First-principles data

compound	case	method	remark	¹¹⁵In NQCC (C_Q) [MHz]
amorphous InGaZnO4 (cooled at 270 K/ps)	In atom (bonded to 5 O and 1 H; to 6 O without the defect; 2.21 Å from the defect) at an O vacancy holding one H (charge -1; as H on metal; the missing O was bonded to 2 In, 1 Ga and 1 Zn; nearest metals Ga at 1.8 Å, Zn at 1.9 Å, In at 2.3 Å, In at 3.5 Å and In at 3.6 Å)	HSE06 on r2SCAN geometries	such values missed their lab check, which had only other elements; a learned potential made the glass; metals trap two of the electrons, and in HSE06 such forms are almost never as stable as charge +1; includes a lasting rearrangement of the glass	214